Simulation summary

r2SCAN meta-GGA run on CuF3 (P6322, hexagonal), (10-10) plane strained biaxially by -1% finished: volume per atom = 10.5 Å3/atom
DFT (PBEsol) run on Ga2AlN2As (P3m1, trigonal) finished: volume per atom = 14.3 Å3/atom